Calculated properties

crystal  space group  functional  remark  mixing enthalpy with respect to F-43m GaN and F-43m ScN [meV/atom]
ScGaN2  P1  r2SCAN+D3(BJ)-ATM  doubtful: it includes the strain energy of another functional's geometry  69.46